Simulation summary

compound; case; theory; remark; unrelaxed binding energy of HfBr₂ (cost of removal as a neutral unit, all atoms fixed) [eV]
HfO₂(1̄11) (monoclinic), bare then modified, O ⟶ 2 Br at 5.3 nm⁻²; recoil ejection of HfBr2 from the surface, outward-normal kick to the whole HfBr₂ group, 3 Hf-Br and 1 Hf-O bonds to the surface, Hf 2.07 Å below the highest atom, 1.31 nm² cell, 0 K; r²SCAN; not checked against measurements; 11.18